compound  symmetry  case  theory  remark  result
Ru(0001) (clean)  -  band of the torsion of CH3 bonded to three Ru (one mode per cell) at the reacting site after the step NMe2* → NMe* + CH3* (earlier: NMe2 is adsorbed alone), 1.0 nm² supercell  PBEsol  such values missed their lab check in r2SCAN+rVV10; the product may have lower forms  harmonic frequency 503 cm^-1
gaseous FeOCl2  -  name: dichlorooxoiron  G0W0@ωB97X-D3(BJ)//ωB97X-D3(BJ)  not checked against measurements  vertical ionization energy from occupied level 1 (counted from the HOMO, degenerate levels as one) 11.3 eV; vertical ionization energy from occupied level 2 (counted from the HOMO, degenerate levels as one) 11.6 eV; vertical ionization energy from occupied level 3 (counted from the HOMO, degenerate levels as one) 12.0 eV; vertical ionization energy from occupied level 4 (counted from the HOMO, degenerate levels as one) 12.1 eV; vertical ionization energy from occupied level 5 (counted from the HOMO, degenerate levels as one) 12.1 eV; vertical ionization energy from occupied level 6 (counted from the HOMO, degenerate levels as one) 12.3 eV
baddeleyite (zirconia)  -  F_O-N_O, q = +1, S = 1/2, 3-fold and 3-fold coordinated O sites with mean Zr–O distances of 2.09 and 2.09 Å, approximate C1 symmetry  r²SCAN on HSE06 geometries  this charge is never the stable one  spin population summed over all F atoms 0.00 electrons; spin population summed over all N atoms 0.83 electrons; spin population summed over all O atoms 0.18 electrons; spin population summed over all Zr atoms -0.01 electrons
gaseous Sn(NH2)Cl  -  -  ωB97X-D3(BJ)  -  net dipole moment 3.19 D
Al₃GaP₄  P4̄3m  Li_Ga defect, alloy with an ordered atomic arrangement  DD-RSH-CAM  -  closest lithium–aluminum distance, charge state +4 2.49 Å; Li displacement from the ideal lattice site, charge state +4 2.39 Å; closest lithium–phosphorus distance, charge state 0 2.36 Å; Li displacement from the ideal lattice site, charge state 0 0.03 Å; closest lithium–phosphorus distance, charge state -1 2.37 Å; Li displacement from the ideal lattice site, charge state -1 0.05 Å
silicon (100) surface in the 2×1 reconstruction with one hydrogen atom at each end of every dimer  -  etch step Br2(g) → Br (on a further Si and a further Si) + Br (on a further Si), with the surface's Si-Si parted (the first reaction of Br2 near the Si-Si back bond of (*Si)2SiBr2; once the site has reacted with 1 HBr), 1.18 nm² supercell  HSE06-D3(BJ)//r²SCAN+rVV10  not checked against measurements  E_ads of the reactant (negative if bound) -0.46 eV; ΔE (separated reactants → product) -0.75 eV
Ir(111)-(2×2)-O (θ = 1/4, fcc sites)  -  Cl atom (bonded to W, and to Ir of the surface; Cl-W 2.58 Å, Cl-surface Ir 2.40 Å) of intact adsorbed WOCl4, areal coverage of 0.98 per square nanometer  PBEsol ΔSCF on r²SCAN+rVV10 geometries  not checked against measurements; partly dissociated, with a bond stretched by over 18%; at best metastable, as a reacted form is lower; a bond of the surface opens  Cl 2p3/2 BE shift (after adding the work function of the surface without adsorbates, reference: Cl attached to W in WOCl₄ vapor) -2.16 eV
tetragonal P4mm PbTiO₃ (001) grown on a SrO-terminated SrRuO₃(001) bottom electrode and capped with an Au(001) top electrode, in short circuit  -  17 cation planes, TiO₂-terminated, cubic perovskite SrRuO₃ and fcc Au electrodes strained to the film, abrupt single-domain model, P down after spontaneous switching from P up  r²SCAN+rVV10  not checked against measurements; the top electrode is strained by up to 5.7%; sensitive to the k-mesh; carriers spilled into the film in r2SCAN+rVV10, so barriers and fields reflect a pinned band edge, not the interface  out-of-plane electric field Ez inside the film (negative if antiparallel to P) -3.8 MV/cm
bare (100) face of TiN  -  surface Ti atom (bonded to 5 N, and to Ga of the adsorbate; 0.1 Å below the adsorbate-free surface's top heavy atom) beside intact adsorbed GaCl3, areal coverage of 0.86 per square nanometer  RPBE ΔSCF on r²SCAN+rVV10 geometries  its lab check passed, but had no case like this; partly dissociated, with a bond stretched by over 18%; at best metastable, as a reacted form is lower  ΔEB(Ti 2p3/2) relative to the substrate line 0.10 eV
SiH₃N(CH₃)₂* dissociation to SiH₂N(CH₃)₂* and H* on the Co/Si-terminated CoSi(100) surface at a preadsorbed N(CH₃)₂ coverage of 3.4 nm⁻²  -  1.17 nm² surface supercell  r²SCAN+rVV10//rev-vdW-DF2  the same calculation in rev-vdW-DF2 missed its lab check on clean surfaces' barriers; the layer rearranges into a higher form than its reference, and a lower one may exist; it may split as it lands; the slab's lower magnetic state isn't used  energy barrier for the surface reaction from the adsorbed initial state 0.06 eV
B substituting for Si at the coincidence interface of tetragonal MoSi2(110) with Ti(0001)  -  substituting for Si 3.5 Å from the interface plane, one solute atom per 0.71 nm², matched at 4:9 surface cells, rotated by 0.1°, Ti strained by 2.8% and 2.5%  r2SCAN  not checked against measurements; an idealized interface, with no sites tried inside the Ti; a lower structure may exist; a lower, rearranged form isn't counted  impurity segregation energy with respect to a substitutional lattice site in bulk MoSi₂ (negative if bound) -0.20 eV
ruthenium monosilicide  Pm3̄m  Mn diffusion via vacancies, on the Si sublattice, in a pair with one Si vacancy  r2SCAN  not checked against measurements; may not be converged with the cell's size  vacancy–solute binding energy, positive for attraction -0.18 eV